1. Ti$_{4}$Ta$_{2}$Sn$_{3}$C$_{3}$ (C2/c), tin-119 Mössbauer spectra: r2SCAN average Mössbauer isomer shift (IS) referenced to CaSnO$_{3}$ or SnO$_{2}$ 1.96 mm/s
2. Sr$_{4}$InSn$_{3}$ (Pmm2), tin-119 Mössbauer spectra: r2SCAN average Mössbauer isomer shift (IS) referenced to CaSnO$_{3}$ or SnO$_{2}$ 1.96 mm/s